Task: estimate the DFT-r2SCAN result for MoPd2NiGe2 (space group P-4m2).
Answer: cell length a 3.626 Å, cell length c 6.767 Å, crystal density 9.567 g/cm³, average nearest-neighbor distance 2.487 Å, shortest Mo nearest-neighbour distance 2.538 Å and longest Mo bond length in the first coordination shell 2.564 Å

Q: What does DFT-r2SCAN give for ordered W0.5Mo0.5O3 (space group P4/mmm) (at 2.5 GPa)?
A: The cell length a is 3.788 Å, the cell length c is 7.576 Å, the crystal density is 5.739 g/cm³ and the average nearest-neighbor distance is 1.892 Å.